Calculated properties

With HSE06, we obtain for a selenium atom occupying a phosphorus lattice site (SeP) in Ba2GeP2 [P2_1/c, #14] (reduced coordinates (0.24, 0.6, 0.66), position 4e) an E(+/0) - E_VBM of 0.80 eV, an E_CBM - E(+/0) of 0.14 eV, an E(0/−) - E_VBM of 0.85 eV and an E_CBM - E(0/−) of 0.09 eV.